Simulation summary

a-HfO2 with an OH site density of 6.7 sites/nm², tetrakis(dimethylamido)hafnium adsorbed on a full inhibitor layer of hexamethyldisilazane (bound by SiMe3(NHSiMe3) + H* → SiC3H9* + SiC3H11N; 2.5 per nm²), 1.19 nm² cell
functional: r²SCAN+rVV10
remark: one patch of a glass that a learned potential made
shortest H(molecule)–H(surface) distance: 2.01 Å
height of the precursor Hf atom above the topmost heavy atom of the undisturbed layer: 1.1 Å
total Bader charge of the adsorbed molecule: 0.01 e